Calculated properties

When an N atom (in C8H24N4Ta; bonded to 2 C and Ta, and to Hf of the surface) of the adsorbed product of the step O-H* + Ta(NMe2)5 → O-Ta(NMe2)4* + HNMe2 on surface-hydroxylated m-HfO2(-111) (2.3 OH_t and 2.3 OH_br per nm²) (coverage 0.76 per nm²) is calculated with r2SCAN ΔSCF on r2SCAN+rVV10 geometries (remark: not checked against measurements; the product may have lower forms), the N 1s BE shift, ref. N bonded to 2 C and Ta in gaseous Ta(NMe2)5, averaged over 5 such atoms is -0.08 eV, the ΔE_IS(N 1s) relative to N bonded to 2 C and Ta in gaseous Ta(NMe2)5, averaged over 5 such atoms is 0.78 eV and the screening contribution to the N 1s binding-energy shift relative to N bonded to 2 C and Ta in pentakis(dimethylamido)tantalum vapour, averaged over 5 such atoms is -0.86 eV.

When an N atom (in C4H13N2Si; bonded to 2 C and Si; accepting an H bond from O) of the adsorbed product of the step O-H* + SiH(NMe2)3 → O-SiH(NMe2)2* + HNMe2 on Ge(100)-(2×1) with every dimer capped by one OH and one H, the OH groups aligned on one side of the row (coverage 0.78 per nm²) is calculated with HSE06 ΔSCF on r2SCAN+rVV10 geometries (remark: not checked against measurements; the product may have lower forms), the N 1s core-level shift relative to N bonded to 2 C and Si in gas-phase SiH(NMe2)3 is -0.28 eV.